We ran GFN1-xTB (tight binding) on Cu2ZnCl4 (I-42m) (remark: doubtful) and found that its direction-averaged hole mass mh (harmonic mean) is 4.684 m₀.
When Se3Te2 (Cc) is calculated with r²SCAN+D3(BJ), the direction-averaged hole mass mh (harmonic mean) is 0.864 m₀.